{"formula": "delta-Al3Pd2", "sg": "P-3m1", "case": "(0001) surface plane, 15.7 Å film", "xc": "SevenNet-0 (machine-learned potential)", "surface energy [J/m²]": 1.23}
{"formula": "Ni2GeSi", "sg": "Pmc21", "case": "(010) surface, 11.2 Å film", "xc": "DFT-PBEsol", "surface energy [J/m²]": 2.23}